Computed values

Q: What does the study of doping limits (r²SCAN+rVV10, against HSE06's band edges) give for Ba1 Ho2 Te4 (Pnma, no. 62)?
A: The n-type doping limit below the conduction band minimum is -0.88 eV and the E_pin(p-type) − E_VBM is -0.62 eV.

Task: estimate the r2SCAN meta-GGA result for Hf8C4N (R-3m).
Answer: shear modulus G 88 GPa and Young's modulus E 224 GPa